Computed values

In-Zn-O in the amorphous phase (In:Zn at. ratio 1:1), O atom (bonded to 2 In and 2 Zn; 3.95 Å from the defect) at interstitial H (charge +1; as a hydroxyl; nearest metals In at 2.6 Å, In at 2.7 Å, In at 2.8 Å, Zn at 3.0 Å and In at 3.1 Å); LAK on r2SCAN geometries (remark: such values missed their lab check; a learned potential made the glass); ¹⁷O quadrupolar coupling constant C_Q -1.89 MHz